First-principles data

1. CsI₃Cl₂ (Amm2, orthorhombic): r²SCAN+rVV10 V/N 39.0 Å³ per atom
2. LuRu (Pm-3m): DFT-PBEsol logarithmically averaged phonon energy ħω_log 13.7 meV, intrinsic London penetration depth 32 nm, ξ_clean 2155 nm, electron–phonon coupling constant times mean square phonon energy 88 meV²
3. cubic BaCl2 (Fm-3m): r²SCAN, of the electrons alone birefringence Δn 0.000, refractive index n 1.674 [experiment: BaCl2 (α, Pnma): refractive index = 1.736]
4. Ga₂TeS₂ (I4₁md, tetragonal): r²SCAN+rVV10 electron effective mass m* 0.43 m_0
5. Tc₂ZnSi₂ (I4/mmm, tetragonal): DFT (r2SCAN) calculated energy band gap 0.00 eV
6. NaGaTe₂ (Fdd2, orthorhombic): r²SCAN+rVV10 calculated energy band gap 2.01 eV
7. TaOI₂ (C2/m, monoclinic): r²SCAN+D4 net magnetization 0.00 μB/atom
8. Na₂AgSb (Cmcm, orthorhombic): G0W0@r²SCAN (with r²SCAN's spin-orbit coupling added) calculated smallest direct gap from G0W0 with spin-orbit coupling 1.36 eV, calculated offset of the smallest direct gap above the band gap in G0W0 with SOC 0.09 eV
9. Zr₂SeS₂ (Immm, orthorhombic): r²SCAN, from the optical spectrum plasma frequency of the Drude term 4.54 eV
10. K2SrBe2H8 (R-3m): r²SCAN+rVV10 min. optical phonon freq. (Γ point) 64 1/cm, max. Gamma-point phonon frequency (incl. LO/TO splitting) 1680 1/cm
11. Na2Si3O7 (Cmc21), gap: G0W0: the Bethe-Salpeter equation (on r²SCAN's bands, from G0W0's gap) calculated excitation energy of the lowest bright exciton (using the G0W0 quasiparticle gap) 7.36 eV
12. antifluorite magnesium germanide: r²SCAN with independent particles and G0W0's gap, at 1064 nm Δn at 1064 nm (for hν < direct Eg) 0.000, refractive index at 1064 nm (for photon energies below the direct gap) 3.74